Within r2SCAN meta-GGA, Ca interstitial in a-Al2O3 (charge +2, mean over cells' lowest sites) (remark: a learned potential made the glass) is found to have a Bader charge of Ca of 1.60 e and a total magnetic moment of 0 μ_B. The reaction FC6H4NH2 → C6H5FN* + H* (by N-H scission) on clean W(110) surface (1.13 nm² cell, gas at 10 Pa) was studied in transition-state theory on optB88-vdW//r²SCAN+rVV10 (remark: r2SCAN+rVV10 missed its lab check on sticking probabilities; assumes that the H is carried off), where its base-10 logarithm of the per-site net rate in s⁻¹ at 150 °C, assuming no competing reactions equals 4.2, its base-10 logarithm of the per-site net rate in s⁻¹ at 250 °C, assuming no competing reactions equals 4.3, its base-10 logarithm of the per-site net rate in s⁻¹ at 350 °C, assuming no competing reactions equals 4.3 and its base-10 logarithm of the per-site net rate in s⁻¹ at 450 °C, assuming no competing reactions equals 4.3. cyclo[C(CH2CH3)(SiH)CHCHCHCH] on Ni-terminated δ-Ni2Si(100) (axes b < a < c) was studied in optB88-vdW//rev-vdW-DF2 (remark: the same calculation in rev-vdW-DF2 missed its lab check), where its formation energy E_f with respect to gaseous CH4, SiH4 and H2 equals 4.81 eV. Within CCSD(T)//ωB97X-D3(BJ), the gas-phase ion-pair formation e⁻ + SiH3(NEtMe) → SiH3⁻ + NEtMe⁺ (rearranged) + e⁻ (remark: not checked against measurements) is found to have a thermochemical threshold at 0 K of 7.65 eV. Within r²SCAN on HSE06 geometries, a vacancy of N in β-Si3N4 (P63/m) (charge +2, spin 1/2, on the N site with 3 Si at a mean 1.73 Å, about Cs symmetry, nucleus: Si with 3 N at 1.68 Å, 3.49 Å from the atom with the most spin) (remark: this charge is never the stable one; the isotropic part lacks core polarization) is found to have an isotropic hyperfine constant a(²⁹Si) of -106 MHz and an anisotropic ²⁹Si hyperfine constant b (A∥ = a + 2b) of -14.0 MHz. the gas-phase reaction Fe(chd)(CO)3 → Fe(chd)(CO)2 + CO (chd: 1,3-cyclohexadiene) was studied in a collision-limit estimate on ωB97M-V//PBE0-D3(BJ) (remark: not checked against measurements; a ground state's spin is unsure), where its upper bound on log10(k∞/s⁻¹) at 200 °C equals -0.4, its upper bound on log10(k∞/s⁻¹) at 300 °C equals 2.9 and its upper bound on log10(k∞/s⁻¹) at 400 °C equals 5.2. Mo (Im-3m) (under a constant hydrostatic pressure of 8 GPa, in tension along [111], other stresses relaxed, stress and strain counted from the hydrostatic state) was studied in GGA-PBEsol, where its Cauchy stress at 1% tensile strain equals 3.14 GPa, its Cauchy stress at 2.5% tensile strain equals 7.29 GPa, its Cauchy stress at 5% tensile strain equals 13.0 GPa, its Cauchy stress at 7.5% tensile strain equals 18.1 GPa, its Cauchy stress at 10% tensile strain equals 22.5 GPa and its Cauchy stress at 12.5% tensile strain equals 25.7 GPa. wurtzite GaN with Y on 16.7% of the cation sites ((0001) film at +3% biaxial strain, one quasi-random Ga40Y8N48 cell) was studied in r2SCAN meta-GGA (remark: not checked against measurements), where its ε⊥(0) relative to c at fixed strain equals 11.75 and its low-frequency dielectric constant for E ∥ c, clamped cell equals 13.75. Bis(ethylbenzene)molybdenum adsorbed on a full inhibitor layer of acetylacetone (enol) (bound by Hacac → C5H7O2* + ½ H2; 3.4 per nm²), less one molecule per cell, on bare TiN(100) (1.78 nm² cell) was studied in transition-state theory on rev-vdW-DF2//r²SCAN+rVV10 (remark: not checked against measurements; its electronic state is in doubt; with estimated vibrations), where its common logarithm of k_des in s⁻¹ for the molecularly adsorbed species leaving intact at 150 °C equals 12.4. The tin–vacancy complex (Sn(Si)–V(Si)) in Si (charge 0, spin 1, about D3d symmetry, nucleus: Si with 4 Si at 2.35 to 2.36 Å, 3.89 Å from the atom with the most spin, mean of 12 alike) was studied in HSE06 hybrid DFT (remark: the ground state is unsure; the isotropic part lacks core polarization), where its isotropic hyperfine constant a(²⁹Si) equals -4.12 MHz and its anisotropic ²⁹Si hyperfine constant b (A∥ = a + 2b) equals -1.40 MHz. Within binary-encounter-Bethe (BEB) theory on Hartree-Fock orbitals with an ωB97M-V threshold, gaseous MoCl2Br2 (name: dibromodichloromolybdenum) (remark: not checked against measurements; Hartree-Fock's electronic state may differ from DFT's) is found to have a total ionization cross section at an incident electron energy of 70 eV of 17.4 Å², a total ionization cross section at an incident electron energy of 100 eV of 16.6 Å², a total ionization cross section at an incident electron energy of 200 eV of 12.9 Å², a total ionization cross section at an incident electron energy of 500 eV of 7.42 Å² and a total ionization cross section at an incident electron energy of 1000 eV of 4.46 Å². an O vacancy holding one H in amorphous In-Ga oxide (In:Ga = 1:1) (mean over 5 sites with 3 In + 1 Ga around the site, Fermi level at the conduction band minimum, against ½O2 and ½H2) was studied in HSE06 hybrid DFT (remark: a learned potential made the glass; not checked against measurements), where its formation energy in charge state +1 equals 3.34 eV. Within one-shot HSE06 on r²SCAN+rVV10 orbitals and geometries, a freestanding ZrO2 membrane with (101) faces and 8 cation layers, derived from the polar oIII polymorph (Pca2_1) (polar axis c, with 1 × (O replaced by 2 F) on each face per 37 Å² cell, faces named by its polarization as cut) (remark: not checked against measurements) is found to have a bulk energy of the parent phase with respect to monoclinic P21/c bulk of 62.4 meV per cation. A free-standing 1.11 nm thick (0001) film of MoP (P-6m2) (7 atomic layers, both faces Mo-terminated) was studied in RPBE on rescaled r²SCAN geometries, where its density of states at the Fermi level equals 0.925 states/(eV atom). the niobium–lutetium neutral-atom pair in isolation (lowest electronic state found, head-on collision, by centre-of-mass energy) was studied in scalar-relativistic MP2 (remark: not checked against measurements; less sure, as one determinant describes the pair poorly; far from CCSD(T), as second order isn't enough), where its minimum interatomic separation R_min in a collision at 3 eV equals 1.736 Å. Within ωB97M-V//ωB97X-D3(BJ), the gas-phase oxygen transfer MoO2Cl2 + CO → MoOCl2 + CO2 is found to have a κ_Eck at 100 °C for the highest TS along the path on the singlet PES of 1.2, a κ_Eck at 200 °C for the highest TS along the path on the singlet PES of 1.1, a κ_Eck at 300 °C for the highest TS along the path on the singlet PES of 1.1 and a κ_Eck at 400 °C for the highest TS along the path on the singlet PES of 1.1. the aqueous-phase B–O bond-breaking reaction between HF and [BF2(OH)-OH]⁻ (3 further explicit waters, etchant at 1 mol/L, dissociative path) was studied in ωB97M-V/C-PCM//B3LYP-D4 (remark: this method missed its lab check; rough, as its top isn't a saddle), where its largest free energy barrier at 25 °C measured from the reactants or any preceding minimum equals 62.3 kJ/mol and its log10 k (Eyring, per bond, k in s⁻¹, 25 °C, 1 M etchant) equals 1.9. a short-circuited MoN(0001)/ZrO2(111)/MoN(0001) capacitor with a polar Pca2_1 film and N-terminated electrodes (6 cation planes thick, NiAs-type MoN strained to fit the film, abrupt single-domain model, polarization counted from cubic fluorite, planes counted from the interface that the polarization points away from) was studied in r²SCAN+rVV10 (remark: not checked against measurements; an electrode reconstructed; the film became distorted at an interface), where its layer-resolved density of states at EF for cation layer 1 equals 0.011 per eV per cation, its layer-resolved density of states at EF for cation layer 2 equals 0.00083 per eV per cation, its layer-resolved density of states at EF for cation layer 3 equals 5.1e-05 per eV per cation, its layer-resolved density of states at EF for cation layer 4 equals 1.1e-05 per eV per cation, its layer-resolved density of states at EF for cation layer 5 equals 0.00014 per eV per cation and its layer-resolved density of states at EF for cation layer 6 equals 0.0032 per eV per cation. Within LAK on r²SCAN geometries, a Zn atom (bonded to 4 O; 2.62 Å from the defect) at interstitial H (charge -1; as H on metal; nearest metals In at 1.8 Å, Ga at 2.4 Å, Zn at 2.6 Å, Zn at 2.7 Å and Ga at 3.3 Å) in amorphous multicomponent oxide with In, Ga and Zn cations in a mole ratio of 1:1:4 (remark: such values missed their lab check; a learned potential made the glass; usually not the lowest form at this charge) is found to have a ⁶⁷Zn NMR quadrupolar coupling parameter C_Q of 17.4 MHz. The reaction Si-N + HBr → Si-Br + H-N of one molecule with one Si-N bond in amorphous Si36N22C28H54 (SiCN:H, [H] = 39 at.%) (at one 1.79 Å bond picked for a low product, with the attacked Si bonded to 4 N, and the leaving N to 3 Si at angles of 112° and 127° to the bond) was studied in PBE0-D3(BJ) on r²SCAN+rVV10 geometries (remark: not checked against measurements; the glass is a bond-switching model), where its insertion energy of the intact molecule from the gas phase to a site beside the bond in the empty glass equals -0.42 eV. An O atom (bonded to 1 In, 1 Ga and 1 Zn; 3.69 Å from the defect) at an O vacancy (charge +2; the missing O was bonded to 2 In, 1 Ga and 1 Zn; nearest metals Zn at 1.9 Å, Ga at 2.0 Å, In at 2.3 Å, In at 3.1 Å and In at 3.6 Å) in low-density amorphous InGaZnO4 (5.24 g/cm³) was studied in HSE06 on r²SCAN geometries (remark: such values missed their lab check; a learned potential made the glass; includes a lasting rearrangement of the glass), where its ¹⁷O quadrupole coupling constant (C_Q) equals 4.28 MHz. An ordered monolayer of the alcohol C18H38O (R-OH → RO* + H*, R = octadecyl, H* on a surface anion) on clean anatase TiO2(101) surface (3.45 molecules per nm², 2 per cell) was studied in r²SCAN+rVV10 on rev-vdW-DF2 geometries (remark: this kind of calculation missed its lab check; such changes were mostly too negative; protons moved, so the layer isn't quite the equation's product), where its work function shift relative to the uncoated surface, from the vacuum potential step in the absence of band bending equals -1.74 eV. Within ωB97M-V//r²SCAN+rVV10, MeOH adsorbed on bare hexagonal La2O3(0001) (coverage 0.83 per nm², reacted: split into CH3O (on La) and H (on La and O), 1 O-H bond opened) (remark: other products may be lower) is found to have a reactive chemisorption energy, gas-phase reference (negative = exothermic) of -0.91 eV. O_i near the a-HfO2/a-SiO2 interface (0.7 Å into the amorphous SiO2 from interface 2, bonded to 1 Hf + 1 Si at charge 0, bonded to 2 Hf + 1 Si at charge -2) was studied in HSE06 hybrid DFT (remark: one site in one model; its depth differs with its charge; this method missed its lab check), where its isotropic 17O hyperfine parameter at the most spin-polarized atom in charge state -1 equals -55.2 MHz. The reaction Si-O + H2O → Si-OH + H-O of one molecule with one Si-O bond in La2Si2O7 with an amorphous structure (at one 1.6 Å bond picked as typical, with the attacked Si bonded to 4 O, and the leaving O to 1 Si and 2 La at angles of 124° and 134° to the bond) was studied in r²SCAN+rVV10 (remark: a learned potential made the glass; other bonds change too; the highest of 3 saddles; rough, as the saddle's unstable mode wasn't resolved; a higher saddle may lie on the way), where its zero-point energy (ZPE) contribution to the transition state energy, referenced to the isolated molecule and the empty glass equals 0.10 eV. Within r2SCAN meta-GGA, a Ga atom (bonded to 4 O at 1.81 to 1.85 Å) in amorphous multicomponent oxide with In, Ga and Zn cations in a mole ratio of 3:1:2 (defect-free, quenched sample 4) (remark: such values missed their lab check; a learned potential made the glass) is found to have a ⁷¹Ga QCC (C_Q) of 9.6 MHz and an asymmetry parameter η of the electric field gradient tensor of 0.68. Within r2SCAN meta-GGA, the fluorine–vacancy complex (F(O)–V(O)) in monoclinic HfO2 (charge +1, on the O site with 4 Hf at 2.14 to 2.25 Å and the O site with 3 Hf at 2.04 to 2.14 Å) (remark: such values missed their lab check, which had only other elements; the frozen core may make Hf's shifts 10 to 20% too large) is found to have an initial-state Hf 4f core-level binding energy shift relative to the pristine crystal for an atom 1.6 Å from the defect center of 0.28 eV, an initial-state Hf 4f core-level binding energy shift relative to the pristine crystal for an atom 2.7 Å from the defect center of 0.10 eV, an initial-state Hf 4f core-level binding energy shift relative to the pristine crystal for an atom 2.8 Å from the defect center of 0.50 eV, an initial-state Hf 4f core-level binding energy shift relative to the pristine crystal for an atom 3.0 Å from the defect center of -0.12 eV, an initial-state Hf 4f core-level binding energy shift relative to the pristine crystal for an atom 3.5 Å from the defect center of -0.15 eV and an initial-state Hf 4f core-level binding energy shift relative to the pristine crystal for an atom 3.6 Å from the defect center of 0.41 eV. Within r²SCAN+rVV10//rev-vdW-DF2, the reaction NiO(Me-amd)* → NiO* + Me-amd* on Ni(111) (Me-amd: N,N'-dimethylacetamidinate) (remark: the same calculation in rev-vdW-DF2 missed its lab check) is found to have an intrinsic activation energy of the surface step, from the adsorbed reactant of 0.69 eV. Beryllium replacing carbon (Be(C)) in 4H-SiC (on the quasi-cubic site of C, net spin 3 μB at charge +1 and 2 μB at charge 0) was studied in HISS (remark: one charge is never the lowest (negative U); the same atoms are lower as another defect; the spin is unsure; this method missed its lab check), where its donor level (+/0) above Ev equals 1.42 eV and its donor level (+/0) below Ec equals 2.26 eV. B1-phase AlN with Zn occupying 33.3% and V occupying 16.7% of cation sites (stress-free, one quasi-random Al24Zn16V8N48 cell) was studied in r²SCAN+rVV10, where its average Bader charge of Al equals 2.53 e, its average Bader charge of V equals 2.00 e, its average Bader charge of Zn equals 1.21 e and its average Bader charge of N equals -2.00 e. The etch step (*O)3SnF + HCl(g) → (*O)2SnClF···*OH (HCl adding across the Sn-O back bond; Sn in place of the reacting Si atom) on α-cristobalite SiO2(101) with 4.9 single silanols per nm² (1.63 nm² cell) was studied in transition-state theory on rev-vdW-DF2//r²SCAN+rVV10 (remark: r2SCAN+rVV10 missed its lab check on barriers), where its log10 of the reaction rate per free site in s⁻¹ from the gas phase at 1 Torr and 250 °C equals 4.6, its log10 of the reaction rate per free site in s⁻¹ from the gas phase at 1 Torr and 600 °C equals 3.8, its log₁₀ of the surface reaction rate constant k (s⁻¹) from the adsorbed state at 25 °C equals 8.7, its log₁₀ of the surface reaction rate constant k (s⁻¹) from the adsorbed state at 250 °C equals 10.2 and its log₁₀ of the surface reaction rate constant k (s⁻¹) from the adsorbed state at 600 °C equals 11.0. perovskite CdTiO3 (stress-free, space group Pna21, pseudocubic axes a ≤ b ≤ c) was studied in r²SCAN+rVV10 (remark: not checked against measurements; from finite fields, so perhaps 2-3% low), where its optical dielectric constant along the a axis equals 6.27, its high-frequency relative permittivity ε∞ in the b direction equals 6.27 and its high-frequency dielectric constant along c equals 6.08.